Relaxed structures from a DFT study of Y at the Σ3 (111)[1-10] symmetric tilt grain boundary in bcc Mo

They can include metastable forms and reference structures, such as a clean host or a free molecule. Learned potentials proposed many of the starting structures, and made any amorphous part.

A slab (119 Mo and 1 Y atoms), relaxed in r2SCAN with the first 20 atoms held:
120
Lattice="8.9117 0 0 4.4559 7.7178 0 0 0 39.11" pbc="T T F"
Mo 5.629 3.098 18.113
Mo 10.085 3.098 18.113
Mo 7.857 6.957 18.113
Mo 12.313 6.957 18.113
Mo 1.177 0.522 18.783
Mo 5.633 0.522 18.783
Mo 3.405 4.381 18.783
Mo 7.861 4.381 18.783
Mo 3.335 1.945 20.019
Mo 7.791 1.945 20.019
Mo 5.563 5.804 20.019
Mo 10.019 5.804 20.019
Mo 1.04 0.786 21.205
Mo 5.496 0.786 21.205
Mo 3.268 4.644 21.205
Mo 7.724 4.644 21.205
Mo 5.498 3.351 21.928
Mo 9.954 3.351 21.928
Mo 7.726 7.21 21.928
Mo 12.182 7.21 21.928
Mo 3.405 1.799 6.502
Mo 7.861 1.799 6.502
Mo 5.633 5.658 6.502
Mo 10.089 5.658 6.502
Mo 5.633 3.09 7.222
Mo 10.089 3.09 7.222
Mo 7.861 6.949 7.222
Mo 12.317 6.949 7.222
Mo 1.177 0.516 7.932
Mo 5.633 0.516 7.932
Mo 3.405 4.375 7.932
Mo 7.861 4.375 7.932
Mo 3.406 1.804 8.953
Mo 7.861 1.804 8.953
Mo 5.633 5.663 8.953
Mo 10.089 5.663 8.953
Mo 5.633 3.09 9.841
Mo 10.089 3.09 9.841
Mo 7.861 6.949 9.841
Mo 12.317 6.949 9.841
Mo 1.178 0.519 10.789
Mo 5.633 0.519 10.789
Mo 3.406 4.378 10.789
Mo 7.862 4.378 10.789
Mo 3.405 1.806 11.691
Mo 7.862 1.806 11.691
Mo 5.634 5.665 11.691
Mo 10.089 5.665 11.69
Mo 5.634 3.089 12.614
Mo 10.09 3.089 12.614
Mo 7.862 6.948 12.614
Mo 12.318 6.948 12.614
Mo 1.178 0.516 13.51
Mo 5.634 0.516 13.509
Mo 3.406 4.375 13.509
Mo 7.862 4.375 13.509
Mo 3.407 1.801 14.419
Mo 7.862 1.801 14.419
Mo 5.635 5.66 14.42
Mo 10.091 5.66 14.42
Mo 5.635 3.09 15.319
Mo 10.091 3.09 15.32
Mo 7.863 6.948 15.32
Mo 12.319 6.948 15.32
Mo 1.176 0.524 16.22
Mo 5.632 0.524 16.221
Mo 3.404 4.383 16.22
Mo 7.859 4.383 16.221
Mo 3.407 1.801 17.154
Mo 7.863 1.802 17.154
Mo 5.635 5.661 17.154
Mo 10.091 5.661 17.153
Mo 3.264 2.073 22.861
Mo 7.723 2.073 22.861
Mo 5.493 5.934 22.862
Mo 9.95 5.933 22.866
Mo 1.041 0.782 23.801
Mo 5.497 0.779 23.796
Mo 3.268 4.642 23.796
Mo 7.727 4.642 23.796
Mo 5.493 3.36 24.673
Mo 9.949 3.359 24.683
Mo 7.72 7.219 24.683
Mo 12.178 7.219 24.683
Mo 3.276 2.078 25.587
Mo 7.711 2.078 25.587
Mo 5.494 5.92 25.587
Mo 9.95 5.93 25.588
Mo 1.039 0.786 26.497
Mo 5.495 0.786 26.499
Mo 3.268 4.643 26.5
Mo 7.721 4.643 26.5
Mo 5.495 3.358 27.446
Mo 9.951 3.352 27.405
Mo 7.716 7.221 27.405
Mo 12.185 7.221 27.404
Mo 3.267 2.072 28.324
Mo 7.722 2.072 28.325
Mo 5.495 5.933 28.324
Mo 9.95 5.932 28.325
Mo 5.495 0.776 29.242
Mo 3.258 4.648 29.241
Mo 7.731 4.648 29.241
Mo 1.039 0.785 29.253
Mo 9.95 3.328 30.154
Mo 5.495 3.357 30.191
Mo 7.695 7.232 30.153
Mo 12.206 7.232 30.153
Mo 3.31 2.095 31.122
Mo 7.679 2.095 31.122
Mo 5.495 5.879 31.125
Mo 9.95 5.929 31.091
Mo 5.495 0.708 31.85
Mo 3.201 4.681 31.849
Mo 7.788 4.681 31.85
Mo 1.039 0.788 31.877
Mo 9.951 3.322 32.623
Mo 7.695 7.229 32.621
Mo 12.207 7.229 32.62
Y 5.494 3.358 33.278

A slab (120 Mo and 1 Y atoms), relaxed in r2SCAN with the first 20 atoms held:
121
Lattice="8.9117 0 0 4.4559 7.7178 0 0 0 39.11" pbc="T T F"
Mo 5.629 3.098 18.113
Mo 10.085 3.098 18.113
Mo 7.857 6.957 18.113
Mo 12.313 6.957 18.113
Mo 1.177 0.522 18.783
Mo 5.633 0.522 18.783
Mo 3.405 4.381 18.783
Mo 7.861 4.381 18.783
Mo 3.335 1.945 20.019
Mo 7.791 1.945 20.019
Mo 5.563 5.804 20.019
Mo 10.019 5.804 20.019
Mo 1.04 0.786 21.205
Mo 5.496 0.786 21.205
Mo 3.268 4.644 21.205
Mo 7.724 4.644 21.205
Mo 5.498 3.351 21.928
Mo 9.954 3.351 21.928
Mo 7.726 7.21 21.928
Mo 12.182 7.21 21.928
Mo 3.405 1.798 6.501
Mo 7.86 1.798 6.501
Mo 5.633 5.657 6.501
Mo 10.088 5.657 6.501
Mo 5.633 3.089 7.222
Mo 10.089 3.089 7.222
Mo 7.861 6.948 7.222
Mo 12.316 6.948 7.222
Mo 1.177 0.515 7.932
Mo 5.633 0.515 7.932
Mo 3.405 4.374 7.932
Mo 7.861 4.374 7.932
Mo 3.405 1.803 8.953
Mo 7.861 1.803 8.953
Mo 5.633 5.662 8.953
Mo 10.089 5.662 8.953
Mo 5.633 3.088 9.841
Mo 10.089 3.088 9.841
Mo 7.861 6.947 9.841
Mo 12.317 6.947 9.841
Mo 1.177 0.518 10.788
Mo 5.633 0.518 10.788
Mo 3.405 4.377 10.788
Mo 7.861 4.377 10.788
Mo 3.405 1.805 11.69
Mo 7.861 1.805 11.69
Mo 5.633 5.664 11.69
Mo 10.089 5.664 11.69
Mo 5.634 3.088 12.614
Mo 10.089 3.088 12.614
Mo 7.862 6.947 12.614
Mo 12.318 6.947 12.614
Mo 1.178 0.516 13.509
Mo 5.634 0.516 13.509
Mo 3.406 4.375 13.509
Mo 7.862 4.375 13.509
Mo 3.406 1.8 14.42
Mo 7.862 1.8 14.42
Mo 5.634 5.659 14.42
Mo 10.09 5.659 14.42
Mo 5.635 3.089 15.32
Mo 10.091 3.089 15.32
Mo 7.863 6.948 15.32
Mo 12.319 6.948 15.32
Mo 1.176 0.524 16.22
Mo 5.631 0.524 16.22
Mo 3.403 4.383 16.22
Mo 7.859 4.383 16.22
Mo 3.407 1.802 17.154
Mo 7.863 1.802 17.153
Mo 5.635 5.66 17.153
Mo 10.09 5.66 17.153
Mo 3.266 2.073 22.868
Mo 7.722 2.073 22.869
Mo 5.494 5.932 22.869
Mo 9.949 5.932 22.869
Mo 1.04 0.781 23.794
Mo 5.498 0.78 23.794
Mo 3.269 4.642 23.794
Mo 7.725 4.641 23.796
Mo 5.492 3.358 24.69
Mo 9.951 3.358 24.69
Mo 7.721 7.219 24.691
Mo 12.177 7.218 24.693
Mo 3.266 2.07 25.579
Mo 7.721 2.073 25.586
Mo 5.495 5.927 25.585
Mo 9.948 5.927 25.585
Mo 1.039 0.783 26.511
Mo 5.494 0.783 26.511
Mo 3.266 4.641 26.51
Mo 7.722 4.642 26.496
Mo 5.49 3.353 27.412
Mo 9.955 3.353 27.412
Mo 7.722 7.22 27.41
Mo 12.178 7.216 27.405
Mo 3.266 2.07 28.338
Mo 7.722 2.071 28.329
Mo 5.493 5.93 28.328
Mo 9.95 5.93 28.329
Mo 1.022 0.771 29.243
Mo 5.51 0.771 29.243
Mo 7.722 4.641 29.232
Mo 3.266 4.66 29.244
Mo 5.482 3.348 30.165
Mo 9.962 3.348 30.165
Mo 7.722 7.227 30.165
Mo 12.178 7.214 30.179
Mo 7.722 2.048 31.128
Mo 3.266 2.067 31.069
Mo 5.479 5.932 31.128
Mo 9.965 5.933 31.128
Mo 7.722 4.642 31.848
Mo 1.04 0.783 31.935
Mo 5.491 0.783 31.934
Mo 3.266 4.638 31.936
Mo 5.563 3.39 32.645
Mo 9.88 3.39 32.645
Mo 7.722 7.133 32.645
Mo 12.178 7.21 32.669
Y 3.265 2.066 34.003

A slab (119 Mo and 1 Y atoms), relaxed in r2SCAN with the first 20 atoms held:
120
Lattice="8.9117 0 0 4.4559 7.7178 0 0 0 39.11" pbc="T T F"
Mo 5.629 3.098 18.113
Mo 10.085 3.098 18.113
Mo 7.857 6.957 18.113
Mo 12.313 6.957 18.113
Mo 1.177 0.522 18.783
Mo 5.633 0.522 18.783
Mo 3.405 4.381 18.783
Mo 7.861 4.381 18.783
Mo 3.335 1.945 20.019
Mo 7.791 1.945 20.019
Mo 5.563 5.804 20.019
Mo 10.019 5.804 20.019
Mo 1.04 0.786 21.205
Mo 5.496 0.786 21.205
Mo 3.268 4.644 21.205
Mo 7.724 4.644 21.205
Mo 5.498 3.351 21.928
Mo 9.954 3.351 21.928
Mo 7.726 7.21 21.928
Mo 12.182 7.21 21.928
Mo 3.404 1.797 6.502
Mo 7.861 1.797 6.502
Mo 5.633 5.656 6.502
Mo 10.088 5.656 6.502
Mo 5.633 3.088 7.222
Mo 10.089 3.088 7.222
Mo 7.861 6.947 7.222
Mo 12.316 6.947 7.222
Mo 1.177 0.514 7.932
Mo 5.633 0.514 7.932
Mo 3.405 4.373 7.932
Mo 7.861 4.373 7.932
Mo 3.405 1.802 8.953
Mo 7.861 1.802 8.953
Mo 5.633 5.661 8.953
Mo 10.089 5.661 8.953
Mo 5.633 3.088 9.841
Mo 10.089 3.088 9.841
Mo 7.861 6.947 9.841
Mo 12.317 6.947 9.841
Mo 1.177 0.517 10.789
Mo 5.633 0.517 10.789
Mo 3.405 4.376 10.789
Mo 7.861 4.376 10.789
Mo 3.405 1.804 11.69
Mo 7.861 1.804 11.69
Mo 5.633 5.663 11.69
Mo 10.089 5.663 11.69
Mo 5.634 3.088 12.614
Mo 10.09 3.088 12.614
Mo 7.862 6.947 12.614
Mo 12.318 6.947 12.614
Mo 1.178 0.515 13.509
Mo 5.634 0.515 13.509
Mo 3.406 4.374 13.509
Mo 7.862 4.374 13.509
Mo 3.406 1.8 14.42
Mo 7.862 1.8 14.42
Mo 5.634 5.659 14.42
Mo 10.09 5.659 14.42
Mo 5.635 3.089 15.32
Mo 10.091 3.089 15.32
Mo 7.863 6.948 15.32
Mo 12.319 6.947 15.32
Mo 1.176 0.524 16.221
Mo 5.632 0.524 16.221
Mo 3.404 4.383 16.221
Mo 7.86 4.383 16.221
Mo 3.407 1.802 17.154
Mo 7.863 1.802 17.154
Mo 5.635 5.66 17.154
Mo 10.091 5.66 17.154
Mo 3.265 2.074 22.863
Mo 7.722 2.074 22.864
Mo 5.494 5.933 22.864
Mo 9.949 5.934 22.871
Mo 1.042 0.781 23.794
Mo 5.497 0.779 23.795
Mo 3.267 4.643 23.796
Mo 7.728 4.643 23.795
Mo 5.493 3.36 24.678
Mo 9.949 3.354 24.689
Mo 7.715 7.223 24.691
Mo 12.183 7.222 24.691
Mo 3.266 2.072 25.587
Mo 7.722 2.072 25.587
Mo 5.494 5.93 25.587
Mo 9.949 5.93 25.595
Mo 1.038 0.785 26.528
Mo 5.494 0.784 26.495
Mo 3.265 4.644 26.495
Mo 7.724 4.644 26.495
Mo 5.495 3.358 27.409
Mo 9.95 3.358 27.414
Mo 7.723 7.217 27.413
Mo 12.178 7.217 27.413
Mo 3.263 2.071 28.322
Mo 7.726 2.071 28.323
Mo 5.494 5.935 28.322
Mo 9.95 5.931 28.348
Mo 1.039 0.784 29.25
Mo 5.494 0.768 29.22
Mo 3.251 4.652 29.221
Mo 7.738 4.651 29.221
Mo 5.494 3.357 30.111
Mo 9.95 3.296 30.205
Mo 7.671 7.246 30.204
Mo 12.229 7.246 30.204
Mo 3.291 2.083 31.068
Mo 7.698 2.083 31.068
Mo 5.495 5.899 31.066
Mo 9.95 5.929 31.249
Mo 5.494 0.918 31.836
Mo 3.382 4.574 31.836
Mo 7.607 4.574 31.836
Y 1.038 0.783 32.517
Mo 5.495 3.355 32.717
Mo 9.95 3.868 32.669
Mo 8.159 6.961 32.666
Mo 11.741 6.961 32.665
